{"formula": "polar orthorhombic (Pca21) ZrO2 with Y on 12.5% of the cation sites and compensating vacancies on 3.12% of the O sites, with the dopants filling adjacent cation planes in turn, normal to the polar phase's b axis", "case": "stress-free Zr28Y4O62 cell, monodomain, 1 = long axis, 3 = polarization direction with fluorite as the nonpolar reference", "xc": "LDA", "remark": "not checked against measurements; the polar phase is strongly distorted", "piezoelectric strain coefficient d31 [pm/V]": 28.9, "piezoelectric strain coefficient d32 [pm/V]": -6.4, "piezoelectric strain coefficient d15 [pm/V]": 17.8, "piezoelectric strain coefficient d24 [pm/V]": 24.8}
{"formula": "Pca2_1 HfO2:(Y,Si) with 12.5% Y and 6.25% Si on the cation sublattice and 3.12% charge-compensating V_O on the O sublattice", "case": "cell and ions relaxed to zero stress, single Hf26Y4Si2O62 SQS cell, single-domain state, 1 along the long axis, 3 along P measured from the fluorite phase", "xc": "r2SCAN", "remark": "not checked against measurements; the polar phase is strongly distorted", "piezoelectric strain coefficient d31 [pm/V]": -11.6, "piezoelectric strain coefficient d32 [pm/V]": -3.9, "piezoelectric strain coefficient d15 [pm/V]": -0.4, "piezoelectric strain coefficient d24 [pm/V]": 11.6}
{"formula": "wurtzite AlN with Ca on 33.3% of the cation sites and Ta on 16.7% of the cation sites", "case": "stress-free, one quasi-random Al24Ca16Ta8N48 cell, single domain", "xc": "LDA", "remark": "the same calculation in r2SCAN+rVV10 missed its lab check; uncertain, as one strain is very soft", "piezoelectric strain coefficient d31 [pm/V]": -24.1, "piezoelectric strain coefficient d15 [pm/V]": -3.7}
{"formula": "In-doped polar orthorhombic Hf0.5Zr0.5O2 (Pca2₁) with In on 12.5% of cation sites and charge-compensating vacancies on 3.12% of O sites", "case": "cell and ions relaxed to zero stress, single Hf14Zr14In4O62 SQS cell, single-domain state, 1 along the long axis, 3 along P measured from the fluorite phase", "xc": "PBEsol", "remark": "not checked against measurements", "piezoelectric strain coefficient d31 [pm/V]": 0.7, "piezoelectric strain coefficient d32 [pm/V]": -3.7, "piezoelectric strain coefficient d15 [pm/V]": 1.2, "piezoelectric strain coefficient d24 [pm/V]": 10.7}
{"formula": "wz-Al0.67Sc0.33N:Zn,Hf with 8.33% Zn and 8.33% Hf as percentages of all cation sites", "case": "fully relaxed, single Al24Sc16Hf4Zn4N48 SQS, single domain", "xc": "HSE06", "remark": "the same calculation in r2SCAN+rVV10 missed its lab check; uncertain, as one strain is very soft", "piezoelectric strain coefficient d31 [pm/V]": -15.9, "piezoelectric strain coefficient d15 [pm/V]": -2.0}
{"formula": "yttrium-doped wurtzite ZnO (8.33% of the cation sites) with 4.17% compensating cation vacancies", "case": "fully relaxed, single Zn42Y4O48 SQS, single domain", "xc": "r2SCAN", "remark": "the same calculation in r2SCAN+rVV10 missed its lab check; uncertain, as one strain is very soft", "piezoelectric strain coefficient d31 [pm/V]": -7.4, "piezoelectric strain coefficient d15 [pm/V]": -17.7}
{"formula": "Pca2_1 ZrO2:(Gd,Si) with 12.5% Gd and 6.25% Si on the cation sublattice and 3.12% charge-compensating V_O on the O sublattice", "case": "cell and ions relaxed to zero stress, single Zr26Gd4Si2O62 SQS cell, single-domain state, 1 along the long axis, 3 along P measured from the fluorite phase", "xc": "r2SCAN", "remark": "not checked against measurements; the polar phase is strongly distorted", "piezoelectric strain coefficient d31 [pm/V]": 0.4, "piezoelectric strain coefficient d32 [pm/V]": -2.1, "piezoelectric strain coefficient d15 [pm/V]": 1.6, "piezoelectric strain coefficient d24 [pm/V]": 13.5}
{"formula": "Sm-doped polar orthorhombic Hf0.5Zr0.5O2 (Pca2₁) with Sm on 12.5% of cation sites and charge-compensating vacancies on 3.12% of O sites", "case": "cell and ions relaxed to zero stress, single Hf14Zr14Sm4O62 SQS cell, single-domain state, 1 along the long axis, 3 along P measured from the fluorite phase", "xc": "r2SCAN", "remark": "not checked against measurements; the polar phase is strongly distorted", "piezoelectric strain coefficient d31 [pm/V]": 0.0, "piezoelectric strain coefficient d32 [pm/V]": -1.5, "piezoelectric strain coefficient d15 [pm/V]": 3.5, "piezoelectric strain coefficient d24 [pm/V]": 11.6}
{"formula": "wurtzite-structure AlN with 33.3% of its cation sites occupied by Sb", "case": "fully relaxed, single Al32Sb16N48 SQS, single domain", "xc": "r2SCAN", "remark": "the same calculation in r2SCAN+rVV10 missed its lab check; the gap is narrow, which makes responses unsure", "piezoelectric strain coefficient d31 [pm/V]": -0.1, "piezoelectric strain coefficient d15 [pm/V]": -0.5}
{"formula": "Tm-doped polar orthorhombic ZrO2 (Pca2₁) with Tm on 12.5% of cation sites and charge-compensating vacancies on 3.12% of O sites", "case": "cell and ions relaxed to zero stress, single Zr28Tm4O62 SQS cell, single-domain state, 1 along the long axis, 3 along P measured from the fluorite phase", "xc": "PBEsol", "remark": "not checked against measurements", "piezoelectric strain coefficient d31 [pm/V]": 2.5, "piezoelectric strain coefficient d32 [pm/V]": -4.0, "piezoelectric strain coefficient d15 [pm/V]": -1.4, "piezoelectric strain coefficient d24 [pm/V]": 24.5}
{"formula": "wz-Al0.67Sc0.33N:Ca,Hf with 8.33% Ca and 8.33% Hf as percentages of all cation sites", "case": "fully relaxed, single Al24Sc16Hf4Ca4N48 SQS, single domain", "xc": "r2SCAN", "remark": "the same calculation in r2SCAN+rVV10 missed its lab check; uncertain, as one strain is very soft", "piezoelectric strain coefficient d31 [pm/V]": -16.4, "piezoelectric strain coefficient d15 [pm/V]": -2.0}
{"formula": "polar orthorhombic (Pca21) HfO2 with Ti on 12.5% of the cation sites", "case": "stress-free, one quasi-random Hf28Ti4O64 cell, single domain, axis 1 the long one and 3 along the polarization as counted from fluorite", "xc": "r2SCAN", "remark": "not checked against measurements", "piezoelectric strain coefficient d31 [pm/V]": -14.7, "piezoelectric strain coefficient d32 [pm/V]": -2.3, "piezoelectric strain coefficient d15 [pm/V]": -8.6, "piezoelectric strain coefficient d24 [pm/V]": 6.0}